First-principles data

According to DFT-PBE, SrGaGeH (No. 156) has a calculated bandgap of 0.40 eV.
At the DFT-HSE06 level, In$_{4}$SiS$_{4}$ (No. 82) shows a calculated bandgap of 2.13 eV.